Calculated properties

Rb2RhH5 [Cmcm, No. 63]
functional: r2SCAN
average volume per atom: 19.8 Å^3/atom

U4Zn7Ga6 [Im-3m]
functional: PBE
average volume per atom: 18.9 Å^3/atom